DFT results

compound, system, method, remark, log10 of the rate constant of desorption of the gaseous product in s⁻¹ (250 °C)
OH-terminated amorphous SiO2 (4.1 OH nm⁻²), "reaction O-H* + GeH4 → O-GeH3* + H2, 1.45 nm² supercell, gas pressure 10 Pa", transition-state theory on HSE06-D3(BJ)//r²SCAN+rVV10, not checked against measurements; one patch of a glass that a learned potential made; the slab has a lower form, 12.8